{"formula": "rhombohedral Ti-Ta-Al compound Ti8Ta6Al", "sg": "R-3, no. 148", "case": "(10-11) face, 11.8 Å thick film", "xc": "PBEsol", "E_surf [J/m^2]": 2.47}
{"formula": "tetragonal magnesium lanthanum germanide (Mg3La4Ge)", "sg": "P4/mmm, no. 123", "case": "(110) face, 11.1 Å thick film", "xc": "r2SCAN", "average nearest-neighbor distance [Å]": 3.255, "film thickness (nucleus to nucleus) [Å]": 8.493, "minimum distance between any two atoms [Å]": 2.989}